Calculated properties

Crystal  Space group  Theory  ΔH_f [eV atom⁻¹]
hexagonal TbMgCu  #189  PBE  -0.21
hexagonal Na2MnSn  #191  r2SCAN  0.13
orthorhombic ScHS2  #36  r2SCAN+rVV10  -1.42
hexagonal LaPt2Al  #194  r2SCAN  -1.20